Simulation summary

Formula, Case, Theory, Remark, Result
ZnO, nitrogen substituting for oxygen (N_O), r²SCAN with HSE06 band edges, this method missed its lab check, highest thermodynamically stable charge state 1 e; lowest thermodynamically stable charge state -1 e
an O vacancy holding one H in amorphous In-Ga-Zn oxide (In:Ga:Zn = 2:1:1), -, HSE06 (relaxed in HSE06), "a learned potential made the glass; not checked against measurements; leaves out levels buried in the valence band; some of its traps are shallow in r2SCAN, and may ionise in a larger cell", "σ of the occupied KS defect level over sites, charge -1 0.30 eV"
the gas-phase dissociative electron attachment e⁻ + SiCl2(OEt) → SiCl2 + OEt⁻, -, ωB97M-V//ωB97X-D3(BJ), not checked against measurements, minimum energy thermochemically required for the reaction at 0 K 1.29 eV
clean ruthenium (0001) surface, "reaction Ru(C6H6)(chd) → C12H13Ru* + H* (by C-H scission; Ru(C6H6)(chd) = (benzene)(1,3-cyclohexadiene)ruthenium) at a full inhibitor layer of bis(dimethylamino)dimethylsilane (bound by SiMe2(NMe2)2 → SiC6H17N2* + ½ H2; 1.9 per nm²), surface cell area 1.57 nm²", optB88-vdW//r²SCAN+rVV10, "not checked against measurements; an unconfirmed saddle; the inhibitors move aside, over an unknown barrier", "E_TS − E(separated reactants) 0.35 eV; activation energy from the adsorbed state 1.25 eV; E_TS(inhibited) − E_TS(uninhibited), each at its best site 2.81 eV"